Calculated properties

CsAgS in #194 / r2SCAN meta-GGA / lowest zone-center optical phonon frequency (negative if imaginary) 46.89 1/cm
RhPtNiAl3 in #99 / SCAN / electronic DOS in a window of about ±0.2 eV centered on the Fermi energy 0.342 states/eV per atom